Calculated properties

r2SCAN predicts that the (1 1 0) cubic LiIn surface in Pm-3m (4.7 Å thick) has a mean distance to the closest neighbouring atom of 2.978 angstrom, a vertical distance between the film's topmost and bottommost nuclei of 3.180 angstrom and a shortest interatomic contact of 2.978 angstrom.

r2SCAN+rVV10 predicts that the (0 1 0) oP10-FeB₄ surface (13.2 Å thick) has a magnetic moment of 0.05 Bohr magnetons per atom.

LDA+U gives monoclinic Ba₂SbVO₆ in Pm a DOS within ~0.4 eV of E_F of 0.113 states/eV per atom, a degree of spin polarisation around E_F of 59.97 % and a maximum spin magnetic moment on a single atom of 0.732 Bohr magnetons.

PBEsol predicts that the (0 1 0) monoclinic ordered Zr₀.₅Ti₀.₅Si surface in P2₁/m (5.5 Å thick) has a vacuum work function of 3.94 eV.